[PBEsol] FeCoPd(100) (I4mm, No. 107), 7.2 Å film: WF = 4.3 eV
[PBE] RhCu(11-20) (P-6m2, No. 187), 4.0 Å film: WF = 4.4 eV
[SCAN] dicopper tin trisulfide(010) (Cc, No. 9), 11.4 Å film: WF = 5.1 eV
[PBEsol] ZrTi2N3(110) (I4/mmm, No. 139), 4.4 Å film: WF = 2.5 eV